DFT results

Formula & Space group & System & Functional & Remark & Result \\
\hline
Yb3Pd4 & R-3 & neutral Pd vacancy (site 1 of 3), 28-atom cell & DFT-LDA & - & DOS within ~0.4 eV of E_F 0.389 states/eV per atom \\
ZrNb2Si2C5 & P3m1 & arsenic at the carbon position (next to 4 Nb), 1 in every 20 substituted & GGA-PBEsol & - & DOS within ~0.4 eV of E_F 0.255 states/eV per atom \\
Ir4Co5 intermetallic & I4/mmm & - & HSE & - & DOS within ~0.4 eV of E_F 0.510 states/eV per atom; spin polarization P close to the Fermi level 12.68 %; maximum spin magnetic moment on a single atom 2.015 μB \\
Pd9Au2Ag intermetallic & P4/mmm & indium at the gold position, In doping level: 25% & r2SCAN+SOC & - & DOS within ~0.4 eV of E_F 0.972 states/eV per atom \\
La6Pd9Au3Si2Sb10 & C222 & dopants close together & optB88-vdW & - & DOS within ~0.4 eV of E_F 0.373 states/eV per atom \\
FeCo2 intermetallic & P4/mmm & neutral vacancy on the iron sublattice, 24-atom supercell & GGA-PBEsol & - & DOS within ~0.4 eV of E_F 0.973 states/eV per atom; spin polarization P close to the Fermi level -63.87 %; total magnetization of the cell 46.14 μB; maximum spin magnetic moment on a single atom 2.722 μB \\
Ag5Sn2 & P-1 & Au substituting for Ag (next to 8 Ag and 4 Sn), 1 in 20 & HSE & - & DOS within ~0.4 eV of E_F 0.265 states/eV per atom \\
D019 MoCo3 & - & - & r²SCAN & - & DOS within ~0.4 eV of E_F 0.726 states/eV per atom; spin polarization P close to the Fermi level -2.37 %; maximum spin magnetic moment on a single atom 0.830 μB \\
Nb3Cr3C & Fd-3m & Ta substituting for Nb, 1 in 12 & v2-sregTM & doubtful: the average over energy may be far from the value at the Fermi level itself, and can even change the other way & DOS within ~0.4 eV of E_F 0.760 states/eV per atom \\
Ta7NbPb intermetallic & Imm2 & - & OFR2 & doubtful: the cells may differ in a second way, such as a distortion that only some of them made, so their differences needn't come from the stated change & DOS within ~0.4 eV of E_F 0.878 states/eV per atom \\
Zr5Sb3P & P63/mcm & neutral vacancy on the antimony sublattice, 36-atom supercell & DFT-LDA & - & DOS within ~0.4 eV of E_F 0.597 states/eV per atom \\
LaZnSi (lanthanum zinc silicide) & P-6m2 & - & GGA-PBEsol & - & DOS within ~0.4 eV of E_F 0.665 states/eV per atom \\
Ti3AlC2 (titanium aluminum carbide) & P63/mmc & sodium at the titanium position (3-fold site), 1 in every 24 substituted & HISS & - & DOS within ~0.4 eV of E_F 0.261 states/eV per atom \\
W3GaAl3Ge2 (tungsten gallium aluminum germanide) & C2 & neutral vacancy on the aluminum sublattice (next to 3 Ga, 2 Ge and 5 W), 27-atom supercell & GGA-PBEsol & - & DOS within ~0.4 eV of E_F 0.317 states/eV per atom \\
ordered Sn1.5Ge2.5C & Imm2 & - & optPBE-vdW & - & DOS within ~0.4 eV of E_F 0.201 states/eV per atom \\
Ni5Ga6 intermetallic & C2/m & neutral vacancy on the nickel sublattice (site 2 of 3), 33-atom supercell & HSE & - & DOS within ~0.4 eV of E_F 0.296 states/eV per atom \\
InGa2 intermetallic & Fd-3m & lead at the indium position, 1 in every 8 substituted & AM05 & doubtful & DOS within ~0.4 eV of E_F 0.476 states/eV per atom \\
YMnCrSi2 (yttrium manganese chromium silicide) & I-4m2 & neutral yttrium-on-chromium antisite, 25-atom supercell & HSE & - & DOS within ~0.4 eV of E_F 0.289 states/eV per atom; spin polarization P close to the Fermi level 7.94 %; total magnetization of the cell 5.24 μB; maximum spin magnetic moment on a single atom 3.890 μB \\
Nb6PtAl intermetallic & Pm-3 & tin at the aluminum position, 1 in every 4 substituted & HSE03 & - & DOS within ~0.4 eV of E_F 0.995 states/eV per atom \\
MnFe8Pt3 intermetallic & P2/m & gold at the platinum position (next to 11 Fe and 1 Mn), 1 in every 6 substituted & GGA-PBEsol & not the ground state & DOS within ~0.4 eV of E_F 1.149 states/eV per atom; spin polarization P close to the Fermi level -24.05 %; total magnetization of the cell 49.74 μB; maximum spin magnetic moment on a single atom 3.122 μB \\
Ba2LaZrO6 & C2/m & neutral Ba vacancy, 30-atom cell & GGA-PBEsol & doubtful: the cells may differ in a second way, such as a distortion that only some of them made, so their differences needn't come from the stated change & DOS within ~0.4 eV of E_F 0.849 states/eV per atom \\
Rh3Pt intermetallic & P63/mmc & neutral vacancy on the rhodium sublattice, 24-atom supercell & r2SCAN+SOC & - & DOS within ~0.4 eV of E_F 1.649 states/eV per atom \\
ScPt2Sn & P63/mmc & neutral O interstitial, 32-atom cell & optB86b-vdW & - & DOS within ~0.4 eV of E_F 0.409 states/eV per atom \\
Sc3SnS2 (scandium tin sulfide) & C2/m & - & HSE & - & DOS within ~0.4 eV of E_F 0.472 states/eV per atom \\
Rb2NbF6 (rubidium niobium fluoride) & P-3m1 & oxygen at the fluorine position, O doping level: 8.33% & rev-vdW-DF2 & - & DOS within ~0.4 eV of E_F 0.601 states/eV per atom \\
Hf3STe5 & P3m1 & arsenic at the tellurium position (site 5 of 5), 1 in every 20 substituted & HSE06+D3(BJ) & - & DOS within ~0.4 eV of E_F 0.142 states/eV per atom \\
Cr2AlC MAX phase & P63/mmc & Ta substituting for Cr, 1 in 16 & DFT-LDA & - & DOS within ~0.4 eV of E_F 0.885 states/eV per atom; total magnetization of the cell 0.002 μB; maximum spin magnetic moment on a single atom 0.001 μB \\
CdSnAsSb & R3m & lithium at the cadmium position, 1 in every 7 substituted & GGA-PBEsol & - & DOS within ~0.4 eV of E_F 0.215 states/eV per atom \\
Zr4AuN3 (zirconium gold nitride) & P63/mmc & neutral vacancy on the zirconium sublattice (6-fold site), 48-atom supercell & r²SCAN & - & DOS within ~0.4 eV of E_F 0.411 states/eV per atom \\
Hf4O (hafnium oxide) & C2/c & zirconium at the hafnium position (14-fold site), 1 in every 24 substituted & r²SCAN & - & DOS within ~0.4 eV of E_F 0.533 states/eV per atom \\
HfTa3C4 (hafnium tantalum carbide) & Cmmm & neutral vacancy on the tantalum sublattice (site 2 of 2), 32-atom supercell & HSE12s & - & DOS within ~0.4 eV of E_F 0.191 states/eV per atom \\
Ca2Pd3Ga intermetallic & R-3m & tantalum at the calcium position, Ta doping level: 12.5% & GGA-PBEsol & - & DOS within ~0.4 eV of E_F 0.509 states/eV per atom \\